Simulation summary

Calculations on Y3AuO (Cmcm) with r²SCAN yield a plasma frequency of 2.46 eV, a r.m.s. Fermi speed of 2.46 ×10⁵ m/s, a ρλ of 22.0 ×10⁻¹⁶ Ω m², a smallest intraband plasma frequency of 1.33 eV, a maximum plasma frequency of 2.99 eV and a ρ0λ along the best axis of 15.6 ×10⁻¹⁶ Ω m².
Calculations on MnFeCl5 (C2/c) with r²SCAN+U+rVV10 yield an on-site magnetic moment m_Mn of 4.38 μ_B and an on-site magnetic moment m_Fe of -3.86 μ_B.